DFT results

| compound | symmetry | system | method | wavenumber of the lowest-lying optical phonon at the Brillouin zone centre (negative if imaginary) [cm^-1] |
|---|---|---|---|---|
| Fr2CuAgO4 | Amm2 | +2% uniaxial strain along [100] | DFT (r2SCAN) | 42.18 |
| ZrWFe$_{2}$ | P4/mmm, #123 | - | DFT (r2SCAN) | 106.9 |
| ZrPt | Pmma, #51 | - | DFT (r2SCAN) | 61.80 |
| Cd$_{4}$HgS$_{4}$Te | Imm2, #44 | +1% biaxial strain in the (001) plane | hybrid DFT (HSE06) | 30.63 |
| strontium plumbate | R$\bar{3}$, #148 | - | SevenNet-0 (machine-learned potential) | 90.95 |
| HfPd$_{6}$Zn | P4/mmm, #123 | - | SevenNet-0 (machine-learned potential) | 76.84 |
| CsK2RbAu2P2 | Pm | +2% biaxial strain in the (001) plane | PET-MAD-S 1.6 (machine-learned potential) | 37.71 |
| In$_{2}$Ga$_{2}$S$_{3}$Se | P3m1, #156 | - | rVV10 | 19.70 |